| compound | case | method | remark | ¹⁷⁷Hf principal hyperfine coupling constant (smallest in magnitude) [MHz] | ¹⁷⁷Hf A-tensor eigenvalue of intermediate magnitude [MHz] | ¹⁷⁷Hf A-tensor eigenvalue of largest magnitude [MHz] |
|---|---|---|---|---|---|---|
| monoclinic HfO2 | defect pair of hafnium-site titanium and the nitrogen interstitial, charge +2, spin 1/2, about C1 symmetry, nucleus: Hf with 7 O at 2.06 to 2.28 Å and 1 N at 2.43 Å, 2.43 Å from the atom with the most spin | HSE06 | the isotropic part lacks core polarization | -6.77 | -6.99 | -8.65 |